crystal & case & theory & distance between the C and H atoms whose bond is broken in the reaction [Å] & Mayer bond index of the C-H bond that the reaction cleaves & O-H bond distance (bond that forms during the reaction) [Å] & Mayer bond index of the O-H bond that the reaction creates \\
\hline
reactant complex of the gas-phase abstraction Nb((CH3)3CN)(N(CH3)2)3 + OH → Nb(CH3C(CH2)(CH3)N)(N(CH3)2)3 + H2O & doublet & ωB97X-D3(BJ) & 1.10 & 0.96 & 3.74 & 0.00 \\